Simulation summary

Within r2SCAN+rVV10 with HSE06 band edges, Li on Hg's site in Na4HgP2 (space group R-3m) (remark: further charges may be stable) is found to have an ε(0/−1) − Ev of 0.67 eV and an Ec − ε(0/−1) of 0.92 eV.